Relaxed structures from a DFT study of W substituting for Si at the (131) twin boundary in C54 TiSi2

They can include metastable forms and reference structures, such as a clean host or a free molecule. Learned potentials proposed many of the starting structures, and made any amorphous part.

A periodic cell (Si95Ti48W), relaxed in r2SCAN with the first 24 atoms held:
144
Lattice="6.2638 7.4844 0 -3.5063 7.4844 0 0 0 27.4326" pbc="T T T"
Ti 1.402 2.964 0.413
Si 0.336 5.353 0.404
Si -0.906 8.06 0.448
Si 3.979 8.061 0.448
Ti 2.78 10.448 0.413
Si 1.715 12.837 0.404
Si 0.205 0.773 0.925
Si 1.583 8.257 0.925
Ti -2.142 5.871 0.962
Ti 2.743 5.87 0.962
Si -1.057 3.393 1.124
Si 0.322 10.877 1.124
Si 1.327 4.375 25.55
Ti 0.109 6.912 25.626
Ti 4.994 6.912 25.626
Si 2.706 11.86 25.55
Si -0.995 9.371 25.68
Si 3.89 9.371 25.68
Si -2.344 6.435 25.895
Si 2.541 6.435 25.895
Si 0.037 1.687 26.008
Si 1.417 9.171 26.008
Ti -1.098 4.062 26.09
Ti 0.281 11.545 26.09
Ti 0.266 6.974 2.619
Ti 5.151 6.974 2.62
Si 1.465 4.502 2.728
Si -0.91 9.432 2.665
Si 3.976 9.432 2.664
Si 2.846 11.986 2.73
Ti 0.165 2.378 3.217
Si -0.978 4.836 3.217
Si 3.905 4.836 3.216
Ti 1.544 9.863 3.216
Si -2.18 7.369 3.279
Si 2.704 7.37 3.278
Si 1.459 5.997 4.947
Ti 2.634 3.522 4.975
Si 0.308 8.526 4.996
Si 5.191 8.525 4.995
Ti 4.015 11.009 4.976
Si 2.84 13.484 4.953
Si 0.194 3.911 5.546
Ti -0.98 6.394 5.518
Ti 3.902 6.392 5.51
Si -2.138 8.861 5.483
Si 2.749 8.866 5.48
Si 1.573 11.396 5.544
Si -1.06 2.514 7.194
Ti -3.392 7.526 7.243
Ti 1.49 7.523 7.223
Si 0.319 9.995 7.192
Si 2.656 5.046 7.261
Si -2.227 5.055 7.277
Ti 1.383 2.908 7.79
Si 0.217 5.401 7.769
Si -0.949 7.916 7.83
Si 3.928 7.917 7.824
Ti 2.762 10.399 7.793
Si 1.589 12.885 7.766
Si 0.121 1.571 9.524
Ti -1.042 4.048 9.491
Si -2.204 6.526 9.499
Si 2.672 6.519 9.469
Si 1.491 9.051 9.511
Ti 0.327 11.548 9.501
Si -0.947 9.429 10.04
Si 3.946 9.411 10.028
Si 1.401 4.453 10.107
Ti 5.129 6.924 10.12
Si 2.789 11.916 10.084
Ti 0.227 6.932 10.165
Si 0.082 3.109 11.749
Si 1.484 10.593 11.719
Si 3.901 5.558 11.833
Ti 2.764 7.997 11.754
Ti -2.125 8.065 11.806
Si -1.112 5.558 11.921
Si 1.311 5.82 12.223
Si 5.215 8.524 12.288
Si 0.339 8.6 12.297
Ti 2.513 3.446 12.386
Ti 3.88 10.856 12.402
Si 2.778 13.306 12.367
Si 0.845 2.027 14.007
Si 2.233 9.092 14.015
Ti -0.047 4.528 14.107
W 2.921 6.235 14.088
Si -1.517 6.918 14.119
Ti 1.359 11.823 14.1
Ti 4.713 8.994 14.761
Ti -0.209 9.106 14.76
Si 2.183 14.115 14.755
Si 2.352 3.919 14.905
Si 0.715 6.83 14.885
Si 3.793 11.474 14.881
Si -0.159 2.978 16.431
Si -1.277 5.529 16.351
Ti 2.414 7.95 16.448
Ti -2.509 7.967 16.352
Si 3.688 5.549 16.456
Si 1.228 10.415 16.472
Ti 1.189 5.138 16.917
Si -1.226 10.108 16.995
Si 3.673 10.093 16.971
Ti 2.566 12.541 16.988
Si -0.056 7.626 17.099
Si 4.88 7.594 17.087
Si -0.1 1.496 18.697
Ti -1.284 3.956 18.705
Si -2.455 6.433 18.744
Si 2.448 6.431 18.746
Si 1.28 8.975 18.718
Ti 0.109 11.443 18.706
Si 0.003 6.1 19.238
Si 1.169 3.59 19.298
Si 4.889 6.092 19.275
Ti -1.172 8.57 19.301
Ti 3.726 8.576 19.297
Si 2.546 11.054 19.317
Si 2.467 4.973 20.945
Si 3.841 12.463 20.942
Ti 1.286 7.446 20.993
Ti 6.176 7.455 20.996
Si 0.123 9.919 21.034
Si 5.006 9.929 21.03
Si 1.191 2.104 21.534
Si 2.574 9.579 21.539
Ti 0.027 4.584 21.562
Si -1.151 7.055 21.604
Si 3.736 7.054 21.605
Ti 1.405 12.06 21.573
Ti 2.484 3.455 23.252
Si 1.329 5.939 23.285
Si 0.137 8.458 23.255
Si 5.021 8.459 23.257
Ti 3.862 10.939 23.253
Si 2.71 13.425 23.285
Si 0.039 3.07 23.846
Si -1.098 5.586 23.783
Si 3.787 5.586 23.78
Si 1.418 10.552 23.849
Ti -2.298 8.082 23.874
Ti 2.586 8.081 23.876

A periodic cell (Si95Ti48W), relaxed in r2SCAN with the first 24 atoms held:
144
Lattice="6.2638 7.4844 0 -3.5063 7.4844 0 0 0 27.4326" pbc="T T T"
Ti 1.402 2.964 0.413
Si 0.336 5.353 0.404
Si -0.906 8.06 0.448
Si 3.979 8.061 0.448
Ti 2.78 10.448 0.413
Si 1.715 12.837 0.404
Si 0.205 0.773 0.925
Si 1.583 8.257 0.925
Ti -2.142 5.871 0.962
Ti 2.743 5.87 0.962
Si -1.057 3.393 1.124
Si 0.322 10.877 1.124
Si 1.327 4.375 25.55
Ti 0.109 6.912 25.626
Ti 4.994 6.912 25.626
Si 2.706 11.86 25.55
Si -0.995 9.371 25.68
Si 3.89 9.371 25.68
Si -2.344 6.435 25.895
Si 2.541 6.435 25.895
Si 0.037 1.687 26.008
Si 1.417 9.171 26.008
Ti -1.098 4.062 26.09
Ti 0.281 11.545 26.09
Ti 0.287 6.972 2.622
Ti 5.172 6.971 2.622
Si 1.486 4.498 2.73
Si -0.89 9.429 2.667
Si 3.997 9.429 2.669
Si 2.867 11.982 2.732
Ti 0.187 2.378 3.215
Si -0.955 4.836 3.214
Si 3.931 4.836 3.214
Ti 1.565 9.86 3.211
Si -2.158 7.367 3.277
Si 2.727 7.367 3.276
Ti 2.679 3.518 4.973
Si 1.502 5.993 4.952
Si 0.352 8.516 4.991
Si 5.235 8.525 4.999
Ti 4.058 11.008 4.979
Si 2.881 13.484 4.958
Si 0.241 3.907 5.542
Ti -0.938 6.391 5.511
Ti 3.945 6.394 5.507
Si -2.088 8.863 5.481
Si 2.795 8.869 5.482
Si 1.616 11.392 5.541
Si -0.994 2.511 7.2
Ti -3.325 7.527 7.234
Ti 1.556 7.516 7.225
Si 0.38 9.98 7.19
Si -2.16 5.05 7.278
Si 2.718 5.048 7.261
Ti 1.454 2.917 7.801
Si 0.287 5.403 7.781
Si -0.883 7.901 7.833
Si 3.997 7.914 7.824
Ti 2.823 10.396 7.792
Si 1.661 12.89 7.76
Ti 0.408 11.496 9.449
Si 0.215 1.583 9.525
Ti -0.967 4.06 9.496
Si -2.127 6.522 9.507
Si 2.763 6.517 9.522
Si 1.584 9.019 9.53
Si -0.845 9.385 10.034
Si 4.05 9.421 10.005
Ti 5.221 6.95 10.112
Si 2.853 11.924 10.1
Si 1.486 4.488 10.165
Ti 0.308 6.895 10.175
Si 3.94 5.479 11.666
Si 1.537 10.514 11.697
Si 0.139 3.214 11.785
Ti -2.029 8.057 11.808
Ti 2.917 8.067 11.768
Si -0.956 5.584 12.001
Ti 2.601 3.325 12.334
Si 5.333 8.566 12.287
Si 2.79 13.316 12.33
Si 0.499 8.332 12.399
Ti 3.918 10.897 12.38
W 1.663 5.785 12.621
Si 0.848 1.984 14.024
Si 2.219 9.48 14.002
Ti 1.211 11.975 14.066
Ti -0.187 4.448 14.188
Si -1.427 6.89 14.167
Si 3.331 6.931 14.177
Ti -0.202 9.093 14.749
Ti 4.684 9.053 14.745
Si 2.343 14.148 14.7
Si 2.253 4.117 14.781
Si 0.928 6.669 14.844
Si 3.641 11.494 14.867
Si -1.353 5.513 16.393
Si 3.524 5.516 16.367
Ti -2.548 7.963 16.374
Ti 2.349 7.99 16.423
Si 1.163 10.452 16.441
Si -0.223 2.942 16.474
Ti 1.08 5.08 17.008
Si -1.279 10.105 16.973
Si 3.612 10.124 16.976
Ti 2.458 12.581 16.964
Si -0.098 7.586 17.076
Si 4.797 7.571 17.059
Si -0.161 1.481 18.692
Ti -1.336 3.952 18.725
Si -2.51 6.43 18.741
Si 2.38 6.437 18.742
Si 1.215 8.982 18.695
Ti 0.039 11.447 18.705
Si 4.831 6.104 19.25
Si 1.11 3.571 19.315
Si -0.059 6.101 19.256
Ti -1.224 8.576 19.288
Ti 3.663 8.579 19.284
Si 2.484 11.063 19.308
Si 2.42 4.98 20.941
Si 3.8 12.467 20.942
Ti 6.132 7.449 20.995
Ti 1.247 7.455 20.992
Si 0.083 9.925 21.022
Si 4.967 9.919 21.026
Si 1.155 2.099 21.538
Si 2.536 9.589 21.536
Ti -0.015 4.58 21.569
Si -1.19 7.059 21.602
Si 3.694 7.06 21.601
Ti 1.364 12.068 21.567
Ti 2.463 3.456 23.249
Si 1.308 5.939 23.281
Si 0.115 8.459 23.253
Si 4.999 8.458 23.253
Ti 3.842 10.939 23.252
Si 2.686 13.423 23.283
Si 0.021 3.069 23.848
Si -1.116 5.588 23.784
Si 3.768 5.59 23.782
Si 1.399 10.553 23.847
Ti -2.318 8.082 23.878
Ti 2.566 8.083 23.878

A periodic cell (Si95Ti48W), relaxed in r2SCAN with the first 24 atoms held:
144
Lattice="6.2638 7.4844 0 -3.5063 7.4844 0 0 0 27.4326" pbc="T T T"
Ti 1.402 2.964 0.413
Si 0.336 5.353 0.404
Si -0.906 8.06 0.448
Si 3.979 8.061 0.448
Ti 2.78 10.448 0.413
Si 1.715 12.837 0.404
Si 0.205 0.773 0.925
Si 1.583 8.257 0.925
Ti -2.142 5.871 0.962
Ti 2.743 5.87 0.962
Si -1.057 3.393 1.124
Si 0.322 10.877 1.124
Si 1.327 4.375 25.55
Ti 0.109 6.912 25.626
Ti 4.994 6.912 25.626
Si 2.706 11.86 25.55
Si -0.995 9.371 25.68
Si 3.89 9.371 25.68
Si -2.344 6.435 25.895
Si 2.541 6.435 25.895
Si 0.037 1.687 26.008
Si 1.417 9.171 26.008
Ti -1.098 4.062 26.09
Ti 0.281 11.545 26.09
Ti 0.245 6.959 2.618
Ti 5.13 6.959 2.616
Si 1.446 4.486 2.725
Si -0.93 9.417 2.66
Si 3.956 9.418 2.661
Si 2.825 11.97 2.725
Ti 0.142 2.358 3.229
Si -1.004 4.817 3.229
Si 3.881 4.815 3.23
Ti 1.521 9.841 3.227
Si 2.681 7.349 3.291
Si -2.204 7.351 3.291
Ti 2.59 3.487 4.979
Si 1.412 5.962 4.956
Si 0.261 8.49 5
Si 5.146 8.488 4.997
Ti 3.969 10.971 4.978
Si 2.792 13.446 4.955
Ti -1.03 6.351 5.53
Ti 3.855 6.351 5.528
Si -2.187 8.824 5.501
Si 2.699 8.823 5.501
Si 0.148 3.87 5.562
Si 1.527 11.354 5.562
Si -1.131 2.455 7.205
Ti -3.461 7.469 7.248
Si 0.246 9.941 7.208
Si -2.297 4.99 7.279
Si 2.586 4.999 7.281
Ti 1.422 7.472 7.251
Ti 1.309 2.856 7.819
Si 0.14 5.339 7.795
Ti 2.689 10.335 7.816
Si 1.521 12.818 7.78
Si -1.024 7.861 7.858
Si 3.864 7.856 7.853
Si 0.034 1.482 9.548
Ti -1.13 3.963 9.522
Si -2.295 6.447 9.505
Si 2.582 6.45 9.518
Ti 0.245 11.467 9.508
Si 1.407 8.985 9.551
Si 1.311 4.345 10.125
Ti 0.145 6.843 10.129
Ti 5.02 6.834 10.109
Si -1.04 9.334 10.061
Si 3.849 9.316 10.057
Si 2.688 11.837 10.107
Si 0.023 2.975 11.838
Si 1.39 10.541 11.838
Si -1.118 5.489 11.88
Si 3.729 5.546 11.914
Ti -2.253 7.954 11.854
Ti 2.598 8.009 11.859
Si 0.172 8.473 12.227
Si 1.331 5.759 12.283
Si 5.077 8.359 12.326
Si 2.701 13.245 12.263
Ti 2.441 3.365 12.4
Ti 3.83 10.826 12.375
Si 0.985 2.031 14.11
Ti 0.007 4.48 14.13
Si -1.154 6.83 14.06
Si 3.68 6.94 14.14
Si 2.351 9.656 14.116
Ti 1.326 12.06 14.114
W 2.71 14.661 14.406
Si 1.201 6.712 14.649
Ti 0.014 9.109 14.734
Ti 4.781 9.33 14.724
Si 3.781 12.069 14.694
Si 2.432 4.108 14.859
Ti 2.515 8.068 16.343
Si 3.698 5.59 16.372
Si 1.338 10.549 16.44
Si -0.047 3.045 16.5
Si -1.166 5.541 16.488
Ti -2.288 8.06 16.491
Si 5.005 7.616 16.889
Ti 1.263 5.15 16.975
Si 0.13 7.629 17.025
Si -1.089 10.208 16.974
Si 3.76 10.219 16.988
Ti 2.63 12.673 16.967
Si -0.039 1.54 18.671
Ti -1.201 4.013 18.746
Si 2.515 6.504 18.735
Si 1.358 9.035 18.685
Ti 0.179 11.51 18.727
Si -2.372 6.488 18.766
Si 0.079 6.152 19.241
Si 4.959 6.176 19.213
Si 1.243 3.622 19.306
Ti -1.087 8.636 19.251
Ti 3.793 8.638 19.25
Si 2.617 11.126 19.293
Si 2.51 5.027 20.938
Ti 1.336 7.495 20.992
Ti 6.217 7.489 20.995
Si 0.171 9.965 21.022
Si 5.052 9.96 21.028
Si 3.889 12.504 20.955
Si 1.234 2.131 21.519
Si 2.615 9.622 21.523
Ti 0.072 4.618 21.558
Si -1.106 7.099 21.588
Si 3.779 7.103 21.581
Ti 1.448 12.106 21.552
Ti 2.506 3.477 23.247
Si 1.354 5.965 23.285
Si 0.158 8.483 23.253
Si 5.044 8.478 23.257
Ti 3.885 10.96 23.253
Si 2.73 13.445 23.289
Si 0.061 3.084 23.838
Si -1.079 5.603 23.773
Si 3.804 5.605 23.773
Si 1.438 10.571 23.838
Ti -2.278 8.097 23.868
Ti 2.607 8.1 23.868

A periodic cell (Si95Ti48W), relaxed in r2SCAN with the first 24 atoms held:
144
Lattice="6.2638 7.4844 0 -3.5063 7.4844 0 0 0 27.4326" pbc="T T T"
Ti 1.402 2.964 0.413
Si 0.336 5.353 0.404
Si -0.906 8.06 0.448
Si 3.979 8.061 0.448
Ti 2.78 10.448 0.413
Si 1.715 12.837 0.404
Si 0.205 0.773 0.925
Si 1.583 8.257 0.925
Ti -2.142 5.871 0.962
Ti 2.743 5.87 0.962
Si -1.057 3.393 1.124
Si 0.322 10.877 1.124
Si 1.327 4.375 25.55
Ti 0.109 6.912 25.626
Ti 4.994 6.912 25.626
Si 2.706 11.86 25.55
Si -0.995 9.371 25.68
Si 3.89 9.371 25.68
Si -2.344 6.435 25.895
Si 2.541 6.435 25.895
Si 0.037 1.687 26.008
Si 1.417 9.171 26.008
Ti -1.098 4.062 26.09
Ti 0.281 11.545 26.09
Ti 0.247 6.971 2.627
Ti 5.131 6.968 2.622
Si 1.446 4.498 2.734
Si -0.928 9.428 2.668
Si 3.957 9.426 2.664
Si 2.825 11.98 2.73
Ti 0.143 2.369 3.231
Si -1.003 4.826 3.229
Si 3.881 4.825 3.232
Ti 1.523 9.853 3.23
Si -2.202 7.362 3.293
Si 2.684 7.36 3.294
Ti 2.595 3.512 4.995
Si 1.42 5.983 4.966
Si 0.266 8.513 5.013
Si 5.149 8.508 5.006
Ti 3.971 10.99 4.988
Si 2.794 13.466 4.962
Ti -1.027 6.375 5.529
Ti 3.857 6.374 5.539
Si -2.181 8.847 5.503
Si 2.701 8.841 5.5
Si 0.151 3.891 5.564
Si 1.529 11.374 5.574
Si -1.124 2.479 7.21
Si 0.256 9.966 7.231
Si -2.282 5.023 7.285
Si 2.605 5.028 7.303
Ti -3.45 7.497 7.259
Ti 1.436 7.51 7.271
Ti 1.314 2.884 7.825
Si 0.156 5.378 7.78
Ti 2.696 10.353 7.819
Si 1.54 12.858 7.809
Si -1.011 7.889 7.852
Si 3.875 7.886 7.86
Si 0.012 1.518 9.535
Ti -1.098 4.019 9.504
Si -2.295 6.484 9.524
Si 2.594 6.518 9.543
Ti 0.263 11.521 9.542
Si 1.404 9.092 9.705
Si 1.32 4.413 10.107
Ti 0.14 6.876 10.129
Si -1.063 9.375 10.072
Si 3.823 9.398 10.087
Si 2.736 11.858 10.067
Ti 5.028 6.881 10.16
Si 0.052 3.077 11.809
Si -1.14 5.599 11.939
Ti -2.302 8.002 11.893
Ti 2.616 8.029 11.942
Si 3.715 5.572 11.972
W 1.429 10.673 11.963
Si 0.138 8.512 12.132
Si 5.068 8.537 12.194
Si 1.312 5.784 12.267
Si 2.694 13.185 12.272
Ti 2.409 3.398 12.384
Ti 3.944 10.895 12.372
Si 1.039 2.11 14.133
Ti -0.015 4.54 14.124
Si 2.468 9.662 14.123
Si -1.204 6.936 14.157
Si 3.693 6.904 14.177
Ti 1.359 12.028 14.214
Si 1.192 6.763 14.563
Ti 0.036 9.157 14.636
Si 2.592 14.246 14.569
Ti 4.915 9.107 14.706
Si 2.418 4.116 14.863
Si 3.845 11.597 14.868
Ti -2.373 8.014 16.345
Ti 2.516 8.03 16.309
Si -1.187 5.571 16.38
Si 3.683 5.573 16.42
Si -0.063 3.008 16.459
Si 1.317 10.48 16.472
Ti 1.238 5.137 16.949
Si -1.122 10.155 16.945
Si 0.083 7.635 16.997
Si 4.963 7.624 17.017
Si 3.767 10.156 16.966
Ti 2.621 12.622 16.958
Si -0.036 1.51 18.69
Ti -1.21 3.988 18.71
Si -2.39 6.469 18.732
Si 2.496 6.468 18.733
Si 1.345 8.995 18.684
Ti 0.167 11.467 18.707
Si 0.06 6.138 19.219
Si 4.943 6.133 19.228
Si 1.231 3.597 19.288
Ti -1.096 8.603 19.25
Ti 3.789 8.603 19.257
Si 2.61 11.082 19.292
Si 2.507 5.002 20.929
Si 3.885 12.488 20.934
Ti 1.328 7.47 20.984
Ti 6.213 7.471 20.986
Si 0.164 9.944 21.014
Si 5.05 9.945 21.018
Si 1.234 2.115 21.516
Ti 0.067 4.604 21.544
Si 2.612 9.599 21.518
Ti 1.446 12.085 21.548
Si -1.112 7.081 21.583
Si 3.773 7.078 21.586
Ti 2.504 3.465 23.244
Si 0.158 8.469 23.248
Si 5.043 8.469 23.249
Ti 3.883 10.949 23.245
Si 1.353 5.953 23.277
Si 2.732 13.438 23.277
Si 0.059 3.077 23.836
Si -1.079 5.594 23.772
Si 3.805 5.593 23.773
Si 1.437 10.561 23.836
Ti -2.278 8.09 23.867
Ti 2.607 8.09 23.868

A periodic cell (Si95Ti48W), relaxed in r2SCAN with the first 24 atoms held:
144
Lattice="6.2638 7.4844 0 -3.5063 7.4844 0 0 0 27.4326" pbc="T T T"
Ti 1.402 2.964 0.413
Si 0.336 5.353 0.404
Si -0.906 8.06 0.448
Si 3.979 8.061 0.448
Ti 2.78 10.448 0.413
Si 1.715 12.837 0.404
Si 0.205 0.773 0.925
Si 1.583 8.257 0.925
Ti -2.142 5.871 0.962
Ti 2.743 5.87 0.962
Si -1.057 3.393 1.124
Si 0.322 10.877 1.124
Si 1.327 4.375 25.55
Ti 0.109 6.912 25.626
Ti 4.994 6.912 25.626
Si 2.706 11.86 25.55
Si -0.995 9.371 25.68
Si 3.89 9.371 25.68
Si -2.344 6.435 25.895
Si 2.541 6.435 25.895
Si 0.037 1.687 26.008
Si 1.417 9.171 26.008
Ti -1.098 4.062 26.09
Ti 0.281 11.545 26.09
Ti 0.258 6.971 2.622
Ti 5.142 6.971 2.622
Si 1.459 4.499 2.731
Si -0.917 9.43 2.665
Si 3.967 9.43 2.666
Si 2.836 11.983 2.729
Ti 0.156 2.374 3.225
Si -0.989 4.831 3.222
Si 3.896 4.832 3.226
Ti 1.534 9.859 3.226
Si -2.19 7.367 3.287
Si 2.695 7.366 3.288
Ti 2.617 3.518 4.985
Si 1.441 5.992 4.958
Si 0.287 8.518 5.003
Si 5.171 8.518 5.002
Ti 3.996 11 4.979
Si 2.818 13.474 4.953
Ti -1.004 6.383 5.522
Ti 3.882 6.386 5.528
Si -2.158 8.856 5.491
Si 2.725 8.857 5.497
Si 0.175 3.903 5.556
Si 1.556 11.386 5.561
Si -1.093 2.501 7.199
Ti -3.419 7.51 7.245
Si 0.289 9.987 7.207
Si -2.261 5.033 7.272
Si 2.625 5.047 7.293
Ti 1.463 7.513 7.25
Ti 1.349 2.904 7.806
Si 0.178 5.385 7.786
Si -0.982 7.905 7.839
Si 3.907 7.907 7.847
Ti 2.731 10.382 7.819
Si 1.566 12.872 7.787
Si 0.07 1.563 9.544
Ti -1.078 4.017 9.524
Si -2.24 6.495 9.479
Si 2.646 6.527 9.516
Si 1.458 9.026 9.541
Ti 0.299 11.526 9.51
Si -0.977 9.409 10.011
Si 1.371 4.433 10.101
Si 3.896 9.38 10.057
Si 2.752 11.898 10.106
Ti 0.196 6.891 10.158
Ti 5.09 6.907 10.171
Ti -2.179 7.984 11.736
Si 0.127 3.067 11.78
Si 1.479 10.611 11.806
Si 3.787 5.592 11.935
Ti 2.716 8.064 11.896
Si -1.093 5.574 11.955
Si 0.259 8.58 12.199
Ti 2.544 3.432 12.323
Si 1.376 5.797 12.312
Si 5.195 8.472 12.323
Si 2.75 13.246 12.295
Ti 3.897 10.879 12.387
W 0.909 1.818 14.025
Ti -0.048 4.483 14.115
Si -1.273 6.979 14.121
Si 2.34 9.627 14.082
Ti 1.334 12.029 14.12
Si 3.579 6.861 14.16
Si 2.5 14.284 14.626
Si 1.106 6.686 14.682
Si 2.372 3.972 14.825
Ti 0.015 9.097 14.753
Ti 4.704 9.079 14.76
Si 3.765 11.556 14.849
Si -1.225 5.534 16.344
Ti 2.457 8 16.344
Si -0.049 2.934 16.36
Si 3.623 5.51 16.357
Ti -2.412 7.948 16.443
Si 1.276 10.494 16.47
Ti 2.579 12.628 16.937
Ti 1.194 5.093 16.958
Si 0.049 7.591 17.042
Si 4.887 7.582 17.041
Si -1.157 10.119 16.96
Si 3.729 10.151 16.956
Si -0.08 1.513 18.669
Ti -1.235 3.97 18.705
Si -2.417 6.445 18.739
Si 2.463 6.45 18.724
Si 1.31 8.992 18.694
Ti 0.133 11.458 18.721
Si 0.029 6.107 19.241
Si 4.912 6.118 19.238
Si 1.197 3.583 19.305
Ti -1.132 8.587 19.269
Ti 3.749 8.594 19.269
Si 2.583 11.084 19.298
Si 2.481 4.99 20.934
Si 3.862 12.471 20.948
Ti 1.307 7.461 20.985
Ti 6.192 7.458 20.989
Si 0.144 9.931 21.022
Si 5.027 9.931 21.02
Si 1.212 2.107 21.522
Si 2.592 9.592 21.524
Ti 0.043 4.587 21.558
Si -1.133 7.065 21.591
Si 3.752 7.067 21.59
Ti 1.422 12.074 21.558
Ti 2.493 3.457 23.249
Ti 3.872 10.944 23.247
Si 1.34 5.946 23.279
Si 0.146 8.462 23.252
Si 5.029 8.465 23.251
Si 2.719 13.428 23.285
Si 0.048 3.072 23.84
Si -1.09 5.589 23.777
Si 3.794 5.59 23.777
Si 1.427 10.557 23.84
Ti -2.291 8.085 23.87
Ti 2.595 8.085 23.872

A periodic cell (Si95Ti48W), relaxed in r2SCAN with the first 24 atoms held:
144
Lattice="6.2638 7.4844 0 -3.5063 7.4844 0 0 0 27.4326" pbc="T T T"
Ti 1.402 2.964 0.413
Si 0.336 5.353 0.404
Si -0.906 8.06 0.448
Si 3.979 8.061 0.448
Ti 2.78 10.448 0.413
Si 1.715 12.837 0.404
Si 0.205 0.773 0.925
Si 1.583 8.257 0.925
Ti -2.142 5.871 0.962
Ti 2.743 5.87 0.962
Si -1.057 3.393 1.124
Si 0.322 10.877 1.124
Si 1.327 4.375 25.55
Ti 0.109 6.912 25.626
Ti 4.994 6.912 25.626
Si 2.706 11.86 25.55
Si -0.995 9.371 25.68
Si 3.89 9.371 25.68
Si -2.344 6.435 25.895
Si 2.541 6.435 25.895
Si 0.037 1.687 26.008
Si 1.417 9.171 26.008
Ti -1.098 4.062 26.09
Ti 0.281 11.545 26.09
Ti 0.242 6.969 2.62
Ti 5.128 6.969 2.62
Si 1.444 4.498 2.728
Si -0.931 9.427 2.663
Si 3.954 9.427 2.663
Si 2.823 11.982 2.728
Ti 0.14 2.371 3.231
Si -1.007 4.827 3.228
Si 3.879 4.826 3.227
Ti 1.519 9.855 3.23
Si -2.206 7.363 3.293
Si 2.679 7.362 3.291
Ti 2.586 3.51 4.982
Si 1.409 5.986 4.958
Si 0.256 8.514 5.004
Si 5.142 8.513 5.005
Ti 3.966 10.994 4.984
Si 2.789 13.47 4.96
Ti -1.035 6.377 5.534
Ti 3.85 6.375 5.529
Si -2.191 8.848 5.503
Si 2.694 8.846 5.499
Si 0.145 3.895 5.566
Si 1.523 11.378 5.562
Si -1.135 2.489 7.205
Si 0.241 9.973 7.202
Si -2.302 5.031 7.289
Si 2.582 5.031 7.286
Ti -3.464 7.503 7.257
Ti 1.417 7.503 7.255
Ti 1.304 2.889 7.828
Si 0.136 5.373 7.796
Ti 2.682 10.372 7.817
Si 1.513 12.858 7.789
Si -1.025 7.898 7.863
Si 3.858 7.892 7.853
Ti -1.139 4.018 9.518
Si -2.301 6.5 9.519
Si 2.579 6.497 9.517
Si 1.388 9.017 9.541
Ti 0.234 11.501 9.509
Si 0.012 1.531 9.552
Si 3.824 9.375 10.038
Si 1.305 4.408 10.12
Ti 5.015 6.876 10.139
Si -1.06 9.375 10.064
Si 2.68 11.888 10.102
Ti 0.136 6.88 10.151
Si 0.029 3.097 11.819
Si 1.396 10.576 11.799
Si 3.717 5.58 11.944
Ti -2.253 8.051 11.915
Ti 2.632 8.055 11.868
Si -1.157 5.583 11.955
Si 0.199 8.521 12.201
Si 5.078 8.519 12.168
Si 1.321 5.799 12.304
Si 2.686 13.267 12.271
Ti 2.447 3.413 12.399
Ti 3.823 10.892 12.361
Ti -0.057 4.503 14.107
Si -1.258 6.854 14.137
Si 3.582 6.889 14.132
Si 2.362 9.583 14.103
Ti 1.308 11.984 14.095
Si 0.995 2.122 14.153
Si 2.466 14.159 14.594
Si 1.126 6.657 14.688
Ti -0.047 9.058 14.69
Ti 4.824 9.066 14.653
Si 3.765 11.55 14.818
Si 2.406 3.975 14.946
Ti -2.463 7.917 16.247
Ti 2.478 7.974 16.337
Si -0.098 2.961 16.377
Si -1.223 5.493 16.362
Si 3.664 5.504 16.371
Si 1.268 10.494 16.422
Si 3.737 10.129 16.92
Ti 2.603 12.591 16.941
Ti 1.205 5.1 16.971
Si 0.005 7.574 17.018
Si 4.909 7.587 16.985
W -1.171 9.966 17.144
Si 0.006 1.489 18.603
Si 1.304 9.02 18.641
Ti -1.211 3.948 18.699
Si -2.387 6.396 18.733
Si 2.506 6.458 18.738
Ti 0.212 11.522 18.712
Si 0.071 6.099 19.206
Si 4.965 6.156 19.22
Ti 3.795 8.608 19.226
Si 1.268 3.587 19.303
Ti -1.096 8.526 19.346
Si 2.627 11.075 19.282
Si 2.522 5.011 20.935
Si 3.901 12.474 20.928
Ti 1.332 7.468 20.971
Ti 6.229 7.474 20.971
Si 5.055 9.925 21.023
Si 0.184 9.955 21.042
Si 1.239 2.126 21.52
Ti 0.079 4.584 21.544
Si 2.623 9.596 21.508
Si -1.102 7.053 21.613
Si 3.784 7.087 21.581
Ti 1.462 12.088 21.555
Ti 2.508 3.467 23.249
Si 5.048 8.468 23.248
Ti 3.888 10.944 23.241
Si 1.352 5.95 23.28
Si 0.162 8.469 23.252
Si 2.741 13.436 23.279
Si 0.064 3.073 23.842
Si -1.078 5.581 23.785
Si 3.808 5.595 23.77
Si 1.443 10.56 23.837
Ti -2.274 8.084 23.871
Ti 2.609 8.087 23.867
